| Crystal | Symmetry | System | Theory | Remark | Result |
|---|---|---|---|---|---|
| AuInAt4 | I-4 | - | DD-RSH-CAM | - | calculated band gap 2.15 eV |
| BeZn4Se5 | R3m | - | r2SCAN+D3(BJ)-ATM | - | electron band mass 0.15 mₑ |
| Fe3Pt3Sb2As | P-6, #174 | on the lattice of Fe3Ni3Sb2As | PBEsol+DMFT | - | calculated band gap 0.00 eV |
| Ca3SbBr2Cl | P4/mmm, #123 | - | MACE-MPA-0 (machine-learned potential) | - | isotropic shear modulus μ (Hill approximation) 21.67 GPa; E_VRH 53.42 GPa; highest phonon frequency at q = 0 for the cell used in the calculation 231.5 1/cm; formation energy referenced to the Pm-3m phases of Ca3SbBr3 and Ca3SbCl3 -1.496 meV atom⁻¹; Hill-averaged Poisson ratio 0.233; aggregate compressional wave velocity VP 4.399 km s⁻¹ |
| BaYSe2F | P4/mmm, #123 | - | hybrid DFT (HSE06) | doubtful: it includes the strain energy of another functional's geometry | enthalpy of formation -2.79 eV per atom |
| CoSb2-type IrN2 | - | -1.2% biaxial strain in the (010) plane | DFT-PBEsol | without LO-TO splitting | highest phonon wavenumber at q = 0 (without LO–TO splitting) 919 1/cm |
| La2NbAsO8 | I-4m2, #119 | +2% biaxial strain in the (100) plane, other dimensions held | DFT (r2SCAN) | - | mean nearest-neighbour (NN) spacing 1.896 Å; minimum first-shell distance around Nb 1.853 Å; maximum first-shell Nb–neighbour separation r_max 1.856 Å |
| Hf2Sn2Te3S5 | P1 | - | HSE06+D3(BJ) | doubtful: it includes the strain energy of another functional's geometry | enthalpy of formation -0.91 eV per atom |
| BaLaZn2Si2 | P-3m1, #164 | - | hybrid DFT (HSE06) | - | minimum optical phonon frequency ω_min at the Γ point (imaginary modes negative) 72.73 1/cm |
| Sr2SH2 | I4/mmm, #139 | - | DFT (r2SCAN) | - | electron band mass 0.50 mₑ |
| MnPd5 | P-62m, #189 | +2.25% shear strain between [1-100] and [11-20] | DFT-PBEsol | not the ground state | mean nearest-neighbour (NN) spacing 2.706 Å; minimum first-shell distance around Mn 2.705 Å; maximum first-shell Mn–neighbour separation r_max 2.770 Å |
| ordered Rb0.5K0.5TlBrCl | P2/m, #10 | - | DFT (LDA) | - | volume per atom 32.3 Å3/atom |
| CaZn2Al2Se6 | P1 | - | DFT-PBEsol | - | electron band mass 0.21 mₑ |
| TaRu2Al | I-4m2, #119 | - | MACE-MPA-0 (machine-learned potential) | - | enthalpy of formation -0.35 eV per atom |
| ordered CdS0.25Se0.75 | P3m1, #156 | - | DFT-PBEsol | - | enthalpy of formation -0.58 eV per atom |
| ordered Sc3Pd2Al0.5In0.5 | I4/mmm, #139 | - | PET-OMat-S (machine-learned potential) | - | volume per atom 19.3 Å3/atom |